DFT results

Mn3Ge (Pm-3m), +3% uniaxial strain along [001], other dimensions held | WC | net magnetization: 1.30 μB per atom; vs experiment: unstrained Mn3Ge (D0_22, I4/mmm): saturation moment per atom 0.23 μB (298 K, composition Mn3.4Ge)
Y6OsO12 (R-3) | LDA | net magnetization: 0.11 μB per atom
CrWN2 (Cm), (001)-plane biaxial strain: -2.25%, cell clamped out of plane | HSE06 | net magnetization: 0.00 μB per atom
RuCo2NiRhAl5 (Amm2) | HSE06 | net magnetization: 0.12 μB per atom
CrV2MoO6 (R3), under biaxial strain of -2.4% in the (0001) plane | HSE06 (remark: doubtful) | net magnetization: 0.00 μB per atom
V2Sn3Se10 (P-3m1), under an applied pressure of 8 GPa | M06-SX | net magnetization: 0.14 μB per atom
H6VO3F3 (R3m) | HSE06 | net magnetization: 0.15 μB per atom
FePt2Ag (P4/mmm) | LDA | net magnetization: 0.85 μB per atom
NdAlSi2 (P-3m1) | LDA | net magnetization: 0.86 μB per atom
Mn3CoAl4 (P4/mmm) | LDA | net magnetization: 0.85 μB per atom
Heusler-type Mn3Si | AM05+SOC (remark: doubtful) | net magnetization: 0.27 μB per atom
TaV3O8 (R-3) | HSE06 | net magnetization: 0.33 μB per atom
CrMnSb2O8 (Cmmm) | AM05 | net magnetization: 0.58 μB per atom
Ag2CrSe2F (Pmmn), AFM, alternating (010) planes | mBEEF | net magnetization: 0.00 μB per atom
CrRhPd6 (P4/mmm) | MS-B86bl (remark: not the ground state; doubtful) | net magnetization: 0.17 μB per atom
TaW6Co (P4/mmm), at the lattice parameters of TaW6Mo | v2-sregTM | net magnetization: 0.25 μB per atom